Relaxed structures from a DFT study of randomly placed Sn atoms on Al sites in NiAl (Pm-3m); 6.1 per 100 lattice sites, or 12% of the Al sites

They can include metastable forms, forms that only their symmetry keeps from distorting, and reference structures, such as a clean host or a free molecule. Many lattices were held, and may come from another functional. Learned potentials proposed many of the starting structures, and made any amorphous part.

A periodic cell (93 Al, 106 Ni and 13 Sn atoms), relaxed in PBEsol with the lattice free:
212
Lattice="-0.0044 -11.6178 5.7958 2.8882 -5.7989 -11.5737 14.4749 2.9096 2.897" pbc="T T T"
Sn 4.309 -7.268 -10.113
Al 10.138 -4.384 -10.072
Ni 11.603 -5.832 -8.674
Ni 2.807 -8.752 -8.626
Ni 2.841 -5.832 -8.557
Ni 5.799 -5.806 -8.606
Ni 8.701 -5.834 -8.641
Ni 5.759 -8.688 -8.533
Al 7.243 -4.371 -7.264
Sn 4.328 -13.05 -7.207
Al 4.277 -10.092 -7.184
Al 10.175 -10.084 -7.209
Al 4.277 -7.272 -7.153
Al 7.241 -7.252 -7.194
Al 10.183 -7.26 -7.224
Al 13.043 -7.26 -7.233
Al 4.292 -4.377 -7.216
Al 10.181 -4.387 -7.238
Al 13.032 -4.378 -7.232
Al 15.854 -4.414 -7.231
Al 7.24 -10.098 -7.145
Ni 5.693 -2.913 -5.865
Ni 8.778 -2.924 -5.863
Ni 5.788 -14.651 -5.77
Ni 2.867 -14.515 -5.76
Ni 8.692 -11.479 -5.758
Ni 5.75 -8.682 -5.752
Ni 8.721 -8.673 -5.761
Ni 11.625 -8.689 -5.773
Ni 14.47 -8.683 -5.789
Ni 17.296 -8.653 -5.803
Ni 5.704 -5.866 -5.813
Ni 8.768 -5.864 -5.832
Ni 2.842 -5.815 -5.769
Ni 11.617 -5.825 -5.802
Ni 14.466 -5.818 -5.781
Ni 2.868 -2.893 -5.792
Ni 11.619 -2.927 -5.807
Ni 2.832 -11.564 -5.708
Ni 11.643 -11.557 -5.727
Ni 5.768 -11.471 -5.746
Ni 2.83 -8.716 -5.738
Ni 14.433 -2.971 -5.74
Al 10.168 -10.117 -4.363
Al 4.26 -4.358 -4.354
Sn 7.222 -4.433 -4.369
Al 10.213 -4.387 -4.366
Al 10.206 -1.466 -4.408
Al 4.353 -15.958 -4.3
Al 7.237 -16.046 -4.289
Al 4.278 -13.053 -4.27
Sn 7.219 -13.076 -4.329
Al 13.05 -13.051 -4.317
Al 10.184 -13.047 -4.256
Al 4.3 -10.127 -4.309
Al 7.236 -10.078 -4.308
Al 13.039 -10.118 -4.329
Al 15.853 -10.119 -4.313
Al 4.293 -7.257 -4.329
Al 7.227 -7.29 -4.345
Al 15.885 -7.253 -4.308
Al 10.173 -7.246 -4.339
Al 13.053 -7.239 -4.34
Al 1.421 -4.351 -4.345
Al 13.042 -4.387 -4.339
Al 15.882 -4.374 -4.303
Al 13.052 -1.472 -4.343
Al 15.889 -1.442 -4.271
Ni 14.434 -14.567 -2.916
Ni 11.609 -14.529 -2.872
Ni 2.862 -11.603 -2.88
Ni 5.732 -11.552 -2.869
Ni 8.7 -11.595 -2.888
Ni 11.653 -11.623 -2.909
Ni 14.43 -11.549 -2.902
Ni 2.848 -8.695 -2.897
Ni 5.767 -8.681 -2.902
Ni 14.465 -8.683 -2.866
Ni 8.671 -8.628 -2.923
Ni 11.656 -8.628 -2.921
Ni 2.849 -5.802 -2.918
Ni 5.715 -5.848 -2.865
Ni 8.755 -5.842 -2.866
Ni 11.614 -5.81 -2.892
Ni 14.462 -5.809 -2.865
Ni 8.74 -3.007 -2.908
Ni 11.635 -2.966 -2.946
Ni 2.874 -2.891 -2.912
Ni 14.457 -2.915 -2.885
Ni 5.723 -14.578 -2.833
Ni 8.733 -14.571 -2.835
Ni 2.894 -14.493 -2.837
Ni 5.717 -2.902 -2.85
Al 4.313 -13.056 -1.451
Al 7.227 -13.075 -1.456
Al 1.416 -10.154 -1.492
Al 4.3 -10.133 -1.471
Al 7.203 -10.14 -1.472
Sn 10.176 -10.114 -1.453
Al 4.305 -7.25 -1.504
Al 1.402 -7.236 -1.483
Al 7.24 -7.243 -1.474
Al 1.406 -4.351 -1.494
Al 4.311 -4.36 -1.51
Al 1.421 -1.46 -1.523
Sn 10.145 -1.497 -1.457
Al 13.071 -1.457 -1.463
Al 10.167 -13.105 -1.449
Al 12.997 -13.072 -1.433
Sn 15.886 -13.078 -1.412
Al 13.077 -10.129 -1.426
Al 15.897 -10.104 -1.413
Al 10.161 -7.202 -1.431
Al 13.041 -7.231 -1.429
Al 15.886 -7.236 -1.417
Al 7.241 -4.36 -1.424
Al 10.163 -4.413 -1.438
Al 13.031 -4.359 -1.445
Al 15.888 -4.344 -1.438
Al 4.336 -1.453 -1.444
Al 7.213 -1.452 -1.418
Ni 5.733 -11.568 -0.092
Ni 2.846 -8.677 -0.121
Ni 5.81 -8.73 -0.071
Ni 2.796 -5.79 -0.076
Ni 5.835 -5.805 -0.075
Ni 2.844 -2.897 -0.137
Ni 5.836 -2.856 -0.054
Ni 2.902 -11.636 -0.05
Ni 8.709 -11.615 -0.03
Ni 11.646 -11.641 0.039
Ni 14.462 -8.688 0.025
Ni 8.652 -8.645 0.014
Ni 11.641 -8.62 0.046
Ni 8.687 -5.789 -0.008
Ni 11.599 -5.788 0.01
Ni 14.459 -5.787 0.005
Ni 11.63 -2.955 0.039
Ni 8.65 -2.946 0.035
Ni 14.457 -2.896 -0.02
Ni 2.925 -0.007 -0.012
Ni 5.811 -0.029 0.038
Ni 11.644 -0.012 0.046
Ni 14.446 0.001 -0.023
Ni 14.428 -11.56 0.06
Ni 8.636 -0.012 0.082
Al 1.426 -13.104 1.438
Al 4.277 -13.073 1.434
Sn 7.218 -13.041 1.433
Al 4.378 -10.228 1.42
Al 7.22 -10.109 1.402
Al 10.163 -10.134 1.421
Al 1.371 -7.19 1.402
Al 7.26 -7.219 1.396
Al 10.146 -7.22 1.436
Al 1.366 -4.376 1.444
Sn 4.326 -4.263 1.429
Al 10.148 -4.35 1.443
Al 13.026 -4.342 1.448
Al 13.021 -1.467 1.434
Al 13.011 1.437 1.44
Sn 1.438 -10.143 1.461
Al 13.026 -10.133 1.452
Al 15.901 -10.149 1.46
Sn 4.324 -7.296 1.455
Al 13.044 -7.211 1.455
Al 7.281 -4.346 1.46
Al 7.252 -1.472 1.477
Al 10.143 -1.472 1.489
Al 4.388 -1.41 1.473
Al 10.143 1.423 1.502
Ni 11.643 -11.612 2.824
Ni 8.676 -11.53 2.836
Ni 8.671 -8.694 2.76
Ni 11.626 -8.633 2.841
Ni 14.421 -0.04 2.843
Ni 2.933 -11.647 2.928
Ni 5.748 -11.598 2.931
Ni 14.454 -11.601 2.895
Ni 5.776 -8.83 2.933
Ni 14.434 -8.726 2.873
Ni 8.731 -5.764 2.866
Ni 11.581 -5.78 2.888
Ni 14.429 -5.735 2.868
Ni 8.712 -2.909 2.897
Ni 11.581 -2.905 2.886
Ni 14.445 -2.877 2.872
Ni 11.586 -0.022 2.878
Ni 2.985 -8.813 3.021
Ni 2.858 -5.698 2.955
Ni 5.813 -5.71 2.96
Ni 5.843 -2.857 2.966
Al 13.057 -10.152 4.338
Al 10.181 -7.18 4.347
Al 12.979 -7.234 4.337
Al 10.15 -4.333 4.345
Al 12.994 -4.324 4.333
Al 12.998 -1.455 4.331
Al 1.423 -10.236 4.394
Al 4.363 -10.225 4.396
Al 7.209 -10.233 4.366
Sn 10.138 -10.08 4.358
Sn 7.262 -7.27 4.374
Al 4.357 -7.242 4.384
Ni 5.811 -8.843 5.84
Ni 11.616 -8.657 5.845
Ni 14.408 -8.739 5.825
Ni 11.579 -5.779 5.804
Ni 14.356 -5.751 5.785
Ni 8.678 -8.722 5.951
Al 13.009 -7.23 7.211
Ni 14.428 -8.734 8.596

A periodic cell (93 Al, 106 Ni and 13 Sn atoms), relaxed in PBEsol with the lattice free:
212
Lattice="-2.8902 5.796 -11.5609 2.8888 -11.57 -5.7691 -14.5279 -2.9182 0.0092" pbc="T T T"
Al -13.11 -7.249 -15.883
Al -10.239 -7.235 -15.853
Al -7.278 -7.182 -15.873
Al -7.275 -4.356 -15.852
Al -1.401 -4.358 -15.875
Al -4.304 -7.232 -15.849
Al -4.301 -4.382 -15.846
Ni -5.745 -5.75 -14.46
Ni -14.557 -5.744 -14.463
Ni -11.639 -5.705 -14.463
Ni -8.8 -5.729 -14.463
Ni -5.846 -2.953 -14.466
Ni -14.55 -2.881 -14.457
Ni -11.704 -2.892 -14.499
Ni -8.68 -2.911 -14.489
Ni -11.629 -8.742 -14.431
Ni -8.856 -8.692 -14.411
Ni -2.86 -5.78 -14.416
Ni -0.025 -5.831 -14.441
Ni -2.797 -2.952 -14.441
Al -13.1 -10.202 -12.975
Al -10.205 -10.181 -12.983
Sn -13.094 -7.227 -12.958
Al -10.212 -7.21 -13.026
Sn -7.278 -7.222 -12.985
Al -4.293 -7.215 -12.967
Al -1.443 -7.233 -12.963
Al -4.329 -4.372 -12.975
Al -13.112 -4.272 -12.995
Al -10.196 -4.318 -12.999
Al -7.254 -4.292 -12.991
Al -1.464 -4.343 -12.963
Al -13.152 -1.486 -12.997
Al -7.236 -1.49 -12.998
Al -15.966 -1.448 -12.977
Sn -10.181 -1.432 -12.995
Al -1.405 -1.42 -12.982
Sn -7.24 1.45 -12.98
Al -4.265 1.492 -12.974
Sn -4.325 -1.439 -12.94
Ni -8.758 -8.804 -11.568
Ni -8.735 -5.633 -11.562
Ni -11.636 -8.819 -11.549
Ni -5.786 -8.71 -11.525
Ni -2.903 -8.676 -11.541
Ni 0 -8.686 -11.538
Ni -2.885 -5.78 -11.527
Ni -0.024 -5.831 -11.494
Ni -14.568 -5.735 -11.473
Ni -5.769 -5.725 -11.511
Ni -11.657 -5.618 -11.543
Ni -14.56 -2.896 -11.507
Ni -11.702 -2.9 -11.492
Ni -8.658 -2.905 -11.49
Ni -5.819 -2.94 -11.478
Ni -2.837 -2.933 -11.481
Ni -14.576 -0.062 -11.482
Ni -2.848 0.061 -11.48
Ni -17.396 2.845 -11.531
Ni -14.584 2.911 -11.498
Ni -5.716 2.933 -11.503
Ni -2.867 2.895 -11.519
Ni -11.64 2.984 -11.519
Ni -8.709 3.005 -11.537
Ni -11.714 -0.097 -11.448
Ni -8.611 -0.103 -11.439
Ni -5.797 -0.006 -11.406
Al -7.282 -10.156 -10.156
Al -4.371 -10.14 -10.162
Al -13.069 -10.163 -10.102
Al -10.188 -10.209 -10.101
Al -13.126 -7.234 -10.053
Sn -10.206 -7.204 -10.142
Al -7.25 -7.201 -10.089
Al -4.354 -7.211 -10.123
Al -1.445 -7.231 -10.112
Al -13.115 -4.32 -10.067
Al -10.184 -4.268 -10.077
Al -7.255 -4.339 -10.071
Al -4.331 -4.34 -10.083
Al -1.436 -4.35 -10.081
Al -13.123 -1.482 -10.056
Al -1.461 -1.426 -10.07
Al -15.985 1.414 -10.078
Al -13.143 1.412 -10.051
Sn -10.157 1.443 -10.087
Al -4.325 1.455 -10.065
Al -1.459 1.457 -10.061
Al -4.311 4.327 -10.078
Al -10.169 -1.503 -10.024
Al -7.218 -1.486 -10.04
Al -4.326 -1.46 -10.029
Al -7.18 1.455 -10.024
Ni -5.837 -8.611 -8.753
Ni -8.783 -11.662 -8.721
Ni -11.624 -11.607 -8.668
Ni -8.747 -8.665 -8.698
Ni 0.063 -8.652 -8.714
Ni -2.914 -8.617 -8.738
Ni -5.814 -5.782 -8.664
Ni -2.9 -5.795 -8.667
Ni 0.03 -5.798 -8.674
Ni -2.878 -2.913 -8.653
Ni -0.004 -2.87 -8.661
Ni -11.657 -8.729 -8.645
Ni -11.681 -5.728 -8.627
Ni -8.703 -5.738 -8.625
Ni -14.55 -2.901 -8.629
Ni -11.653 -2.896 -8.626
Ni -8.708 -2.905 -8.625
Ni -5.789 -2.922 -8.638
Ni -11.675 -0.071 -8.617
Ni -8.657 -0.058 -8.603
Ni -14.547 -0.041 -8.633
Ni -5.776 -0.015 -8.622
Ni -2.895 0.012 -8.635
Ni -8.581 2.911 -8.636
Ni -5.771 2.91 -8.627
Ni -2.907 2.894 -8.633
Al -1.433 -7.199 -7.293
Al -1.421 -4.35 -7.256
Al -10.19 -13.055 -7.218
Al -13.058 -10.159 -7.232
Al -10.241 -10.151 -7.225
Sn -4.406 -10.154 -7.23
Al 1.543 -10.151 -7.225
Sn -7.361 -10.142 -7.217
Sn -1.385 -10.134 -7.225
Al -13.064 -7.233 -7.242
Al -10.198 -7.221 -7.201
Al -7.286 -7.189 -7.229
Al -4.375 -7.19 -7.242
Al -13.101 -4.339 -7.211
Al -10.192 -4.339 -7.226
Al -7.27 -4.348 -7.225
Al -4.35 -4.347 -7.249
Al -13.099 -1.475 -7.203
Al -10.174 -1.475 -7.208
Al -7.242 -1.472 -7.213
Al -4.331 -1.464 -7.249
Al -1.446 -1.447 -7.227
Al -10.158 1.378 -7.19
Al -7.236 1.441 -7.208
Al -4.341 1.45 -7.212
Al -1.451 1.449 -7.215
Ni 0.079 -5.743 -5.86
Ni -11.619 -11.601 -5.769
Ni -11.633 -8.676 -5.808
Ni -2.992 -8.663 -5.755
Ni 0.171 -8.707 -5.778
Ni -11.651 -5.786 -5.803
Ni -8.752 -5.782 -5.798
Ni -5.822 -5.785 -5.801
Ni -2.922 -5.758 -5.846
Ni -5.84 -2.959 -5.837
Ni -2.837 -2.961 -5.849
Ni -14.535 -2.909 -5.793
Ni -11.646 -2.904 -5.797
Ni -8.729 -2.918 -5.811
Ni 0.012 -2.902 -5.825
Ni -14.535 -0.035 -5.779
Ni -11.634 -0.036 -5.796
Ni -8.709 -0.028 -5.803
Ni -5.82 0.018 -5.822
Ni -2.849 0.036 -5.817
Ni -5.889 -11.66 -5.676
Ni -8.819 -11.639 -5.715
Ni -2.889 -11.648 -5.691
Ni 0.08 -11.631 -5.721
Ni -8.81 -8.628 -5.747
Ni -5.829 -8.61 -5.721
Al -13.074 -7.242 -4.369
Al -7.305 -7.227 -4.39
Sn -1.404 -7.246 -4.402
Al 1.512 -7.206 -4.35
Al -13.082 -4.362 -4.359
Al -4.352 -4.377 -4.412
Al -10.206 -4.343 -4.4
Al -7.288 -4.344 -4.382
Al -1.407 -4.307 -4.372
Al -13.102 -1.488 -4.362
Al -10.201 -1.486 -4.376
Al -7.309 -1.481 -4.396
Sn -4.318 -1.486 -4.35
Al -1.366 -1.46 -4.372
Al -4.337 1.472 -4.384
Al -10.211 -10.123 -4.344
Al -7.317 -10.099 -4.299
Al -10.225 -7.222 -4.345
Al -4.402 -7.221 -4.336
Al -1.424 1.439 -4.348
Ni -8.738 -5.781 -3.004
Ni -5.832 -5.761 -2.989
Ni -2.908 -5.743 -2.968
Ni -8.711 -2.881 -2.954
Ni -8.744 -0.107 -2.995
Ni -11.697 -5.831 -2.94
Ni 0.084 -5.712 -2.892
Ni -14.509 -2.938 -2.899
Ni -11.69 -2.887 -2.946
Ni -5.917 -2.901 -2.901
Ni -2.755 -2.91 -2.883
Ni 0.031 -2.903 -2.905
Ni -5.872 -0.078 -2.947
Ni -2.751 -0.047 -2.903
Al -7.297 -4.311 -1.473
Al -10.211 -1.473 -1.453
Al -13.12 -4.373 -1.433
Sn -10.208 -4.367 -1.437
Al -7.3 -1.49 -1.443
Al -4.316 -1.458 -1.401
Al -1.399 -1.462 -1.428

A periodic cell (93 Al, 106 Ni and 13 Sn atoms), relaxed in PBEsol with the lattice free:
212
Lattice="-0.0042 -5.7799 11.5897 -8.6924 8.6942 5.8102 -11.5893 -8.6937 -2.9052" pbc="T T T"
Al -12.987 -7.235 -1.501
Al -10.124 -7.227 -1.42
Ni -11.486 -8.684 -0.084
Ni -14.57 -5.725 -0.057
Ni -11.44 -5.741 -0.016
Ni -8.724 -5.734 0.059
Ni -8.752 -2.913 0.095
Ni -5.858 -2.937 0.138
Sn -12.976 -7.154 1.449
Al -1.418 -1.464 1.412
Al -4.36 -1.448 1.448
Al -10.075 -7.235 1.476
Al -4.357 -4.371 1.505
Al -15.944 -4.277 1.47
Al -13.026 -4.257 1.515
Al -10.152 -4.315 1.507
Al -7.307 -4.347 1.501
Al -13.029 -1.445 1.452
Al -10.155 -1.423 1.486
Al -7.298 -1.431 1.513
Ni -2.891 0.038 2.746
Ni -2.878 -2.969 2.82
Ni -5.88 0.028 2.822
Ni -5.85 2.964 2.844
Ni -8.701 -8.696 2.91
Ni -8.723 -5.776 2.934
Ni -5.846 -5.793 2.905
Ni -17.373 -2.91 2.928
Ni -14.479 -2.886 2.927
Ni -11.586 -2.856 2.937
Ni -8.726 -2.865 2.932
Ni -5.876 -2.934 2.865
Ni -17.352 -0.145 2.92
Ni -14.454 -0.061 2.869
Ni -11.608 -0.005 2.921
Ni -8.713 0.023 2.921
Ni -11.507 -8.673 2.992
Ni -14.476 -5.692 3.006
Ni -11.541 -5.713 2.984
Ni -20.253 -0.038 2.957
Ni -8.655 2.864 2.977
Al -10.112 -10.148 4.339
Al -7.271 -7.239 4.323
Al -4.377 -4.388 4.28
Al -7.291 -4.33 4.345
Sn -1.364 -1.474 4.336
Al -13.007 -10.126 4.4
Al -13.023 -7.207 4.419
Al -10.13 -7.217 4.361
Al -15.933 -4.324 4.39
Al -13.027 -4.3 4.394
Al -10.146 -4.3 4.379
Al -18.804 -1.484 4.364
Al -15.915 -1.509 4.387
Al -13.04 -1.451 4.382
Sn -4.399 -1.491 4.365
Al -10.164 -1.417 4.378
Al -7.329 -1.419 4.364
Sn -15.928 1.443 4.358
Al -13.013 1.362 4.389
Al -10.146 1.432 4.384
Al -7.298 1.448 4.386
Sn -4.414 1.513 4.383
Sn -13.078 4.258 4.375
Al -10.094 4.317 4.421
Al -7.225 4.334 4.381
Ni -8.685 -8.688 5.744
Ni -5.856 -5.801 5.719
Ni -11.577 -11.54 5.771
Ni -14.482 -8.681 5.801
Ni -11.566 -8.669 5.778
Ni -14.481 -5.762 5.809
Ni -11.587 -5.766 5.797
Ni -8.714 -5.775 5.771
Ni -17.373 -2.905 5.829
Ni -14.483 -2.887 5.833
Ni -11.59 -2.867 5.821
Ni -8.723 -2.865 5.802
Ni -5.949 -2.89 5.815
Ni -2.799 -2.934 5.826
Ni -17.409 -0.052 5.849
Ni -8.708 0.01 5.837
Ni -8.683 2.883 5.832
Ni -8.675 5.773 5.827
Ni -14.461 -0.039 5.879
Ni -11.594 -0.001 5.851
Ni -5.882 -0.003 5.913
Ni -11.546 2.835 5.879
Ni -5.839 2.969 5.898
Ni -11.523 5.756 5.882
Ni -2.884 0.014 5.968
Ni -14.548 2.893 5.971
Al -4.419 -7.275 7.141
Al -7.281 -7.233 7.145
Al -13.016 -10.102 7.2
Al -10.127 -10.079 7.185
Al -15.944 -7.228 7.226
Al -13.031 -7.221 7.227
Al -10.136 -7.211 7.199
Al -13.038 -4.338 7.248
Al -10.17 -4.319 7.23
Al -7.338 -4.325 7.226
Sn -4.347 -4.342 7.238
Al -15.93 -4.345 7.252
Al -1.358 -4.295 7.255
Al -18.766 -1.464 7.274
Al -15.931 -1.459 7.273
Al -13.039 -1.456 7.273
Al -10.156 -1.439 7.258
Al -7.293 -1.44 7.277
Al -4.36 -1.409 7.324
Al -15.963 1.434 7.328
Al -13.049 1.441 7.284
Al -10.132 1.436 7.271
Al -7.256 1.462 7.283
Al -4.355 1.48 7.331
Al -10.109 4.311 7.269
Al -7.231 4.345 7.272
Ni -5.832 -8.707 8.545
Ni -8.717 -8.711 8.588
Ni -14.528 -8.639 8.604
Ni -11.534 -8.624 8.606
Ni -5.905 -5.766 8.625
Ni -8.752 -5.748 8.618
Ni -11.527 -11.535 8.682
Ni -8.663 -11.452 8.659
Ni -17.372 -5.807 8.673
Ni -14.49 -5.802 8.66
Ni -11.583 -5.793 8.656
Ni -20.204 -2.951 8.748
Ni -17.369 -2.912 8.703
Ni -14.491 -2.916 8.694
Ni -11.602 -2.905 8.689
Ni -8.73 -2.888 8.693
Ni -5.855 -2.854 8.721
Ni -2.845 -2.862 8.745
Ni -14.504 -0.006 8.705
Ni -11.604 0.002 8.701
Ni -8.701 0.006 8.704
Ni -5.815 0.005 8.703
Ni -11.582 2.891 8.696
Ni -8.668 2.897 8.704
Ni -5.789 2.913 8.715
Ni -8.623 5.734 8.654
Ni -2.776 -5.672 8.801
Sn -13.02 -10.074 10.134
Al -10.08 -10.072 10.13
Al -15.924 -7.257 10.107
Al -13.039 -7.19 10.113
Al -10.2 -7.22 10.125
Sn -7.331 -7.236 10.147
Sn -4.319 -7.168 10.144
Al -18.785 -4.369 10.108
Al -15.921 -4.374 10.11
Al -13.054 -4.371 10.106
Al -10.166 -4.351 10.117
Al -7.274 -4.298 10.122
Al -15.928 -1.452 10.114
Al -13.061 -1.464 10.105
Al -10.163 -1.45 10.084
Al -7.259 -1.437 10.126
Al -4.361 -1.427 10.137
Al -10.134 1.444 10.081
Al -13.075 1.45 10.099
Al -7.228 1.46 10.126
Al -10.108 4.292 10.134
Al -7.211 4.348 10.143
Al -7.291 -10.112 10.152
Al -4.374 -4.262 10.183
Al -1.424 -4.287 10.18
Ni -17.333 -5.864 11.535
Ni -11.659 -2.958 11.513
Ni -17.319 -2.87 11.518
Ni -14.493 -2.926 11.542
Ni -8.682 -2.93 11.514
Ni -14.512 0.005 11.532
Ni -11.674 0.01 11.494
Ni -8.631 0.008 11.507
Ni -11.622 2.901 11.453
Ni -8.616 2.931 11.54
Ni -14.527 -8.643 11.629
Ni -11.535 -8.62 11.65
Ni -14.483 -5.833 11.562
Ni -11.6 -5.796 11.571
Ni -8.762 -5.727 11.635
Ni -2.833 -5.708 11.633
Ni -5.833 -2.873 11.571
Ni -2.926 -2.874 11.56
Ni -5.805 0.011 11.551
Ni -5.851 -5.705 11.667
Al -13.095 -1.469 12.939
Al -15.929 -7.25 13.04
Al -15.882 -4.379 12.959
Al -13.047 -4.377 13.008
Al -10.173 -4.391 13.048
Sn -18.763 -4.346 13.047
Al -7.295 -4.295 13.044
Al -4.375 -4.291 12.988
Sn -10.152 -1.515 13.025
Al -15.942 -1.438 12.97
Al -7.23 -1.422 13.018
Al -4.407 -1.403 13.007
Al -7.193 1.439 13.028
Sn -10.15 1.506 13.018
Ni -14.517 -2.899 14.337
Ni -11.624 -3.02 14.499
Ni -11.62 -0.014 14.482
Ni -5.799 0.005 14.486
Ni -8.668 2.892 14.527
Ni -8.636 -0.006 14.566
Al -7.216 1.391 15.959
Al -10.069 1.45 16.015
